Q: What does HSE06 give for magnesium copper hafnium telluride (MgCu2HfTe4) (space group I-42m, No. 121)?
A: The computed E_gap is 1.87 eV.

Task: estimate the r2SCAN result for the Cu-Ni-Ga-Al compound CuNiGaAl (space group P4mm, No. 99) (fixed PdNiGaAl cell).
Answer: room-temperature resistivity 9.9 μΩ cm

Q: What does r2SCAN give for Mn2FeAl3 (space group P4/mmm) (+4.5% shear strain between [001] and [110])?
A: The near-Fermi-level density of states (DOS, window half-width ≈ 0.2 eV) is 0.490 states/eV per atom, the spin polarisation near the Fermi level is -34.49 %, the maximum local spin moment is 2.767 Bohr magnetons, the E_strain is 36.62 meV/atom and the shear stress τ is 5.540 GPa.

Q: What does CHGNet 0.3.0 (machine-learned potential) give for sodium lanthanum tantalum oxide (NaLa2TaO6) (space group P2_1/c, No. 14)?
A: The lowest zone-center optical phonon frequency (negative if imaginary) is 47.97 1/cm.

Task: estimate the LDA result for barium platinum phosphide (BaPtP) (space group P-6m2, No. 187).
Answer: near-Fermi-level density of states (DOS, window half-width ≈ 0.2 eV) 0.613 states/eV per atom and Fermi-surface average of v_F 4.669 10⁵ m/s

Q: What does PET-OMat-S (machine-learned potential) give for ordered Ta1.5Nb0.5W (space group P4/mmm, No. 123)?
A: The incompressibility is 211 GPa.

Task: estimate the PBEsol result for KRbTlI3 (space group C2/c).
Answer: relative permittivity ε_r (electronic contribution, averaged over directions) 3.779 and n_∞ (orientational average) 1.944

Q: What does PBEsol give for NiCu7 (space group Fm-3m)?
A: The formation energy from the elements is 0.00 eV/atom.

Task: estimate the r2SCAN+rVV10 result for CrB2 (space group P63/mmc).
Answer: near-Fermi-level density of states (DOS, window half-width ≈ 0.4 eV) 0.362 states/eV per atom

Task: estimate the HSEsol+SOC result for the Ba-Ca-Zn compound BaCaZn (space group P4/nmm, No. 129).
Answer: computed E_gap 0.00 eV

Task: estimate the LDA result for the Ca-Ir-Ni compound Ca2IrNi (space group R3m, No. 160).
Answer: computed E_gap 0.00 eV

Task: estimate the SevenNet-l3i5+D3(BJ) (machine-learned potential) result for scandium yttrium gallium oxide (Sc6YGaO12) (space group R-3, No. 148).
Answer: elastic tensor component C44 69.38 GPa, frequency of the highest optical mode at Γ in the computed cell 633.9 1/cm, Sc3YO6–Sc3GaO6 mixing energy (R-3 endmembers as reference) -18.95 meV/atom, polycrystalline Poisson's ratio ν (Hill average) 0.325, polycrystalline longitudinal sound velocity 7.932 km s⁻¹ and isotropic aggregate V_S 4.037 km s⁻¹